First-principles data

We ran PBEsol on Fe4MnV5 (P4/mmm, No. 123) and found that its K0 is 242 GPa. We ran LDA on Ir7Zr (Fm-3m, No. 225) and found that its K0 is 358 GPa. When CuRbSe (P63/mmc, No. 194) is calculated with PBEsol, the K0 is 40 GPa. When SnCdLi2S4 (I-42m, No. 121) is calculated with PBEsol, the K0 is 41 GPa. We ran PBEsol on Pb6Ir7Y4 (Im-3m, No. 229) and found that its K0 is 143 GPa. We ran MACE-MPA-0 (machine-learned potential) on Cd2SnGeP4 (Ama2) and found that its K0 is 56 GPa. We ran HSE06 on RuHfGe (P-6m2, No. 187) (fixed NbRuGe cell) and found that its K0 is 265 GPa. In experiments on Sn (I41/amd), the bulk modulus is 52 GPa (polycrystal, annealed, commercial purity). We ran PET-OMat-S (machine-learned potential) on Sn (P63/mmc) and found that its K0 is 35 GPa.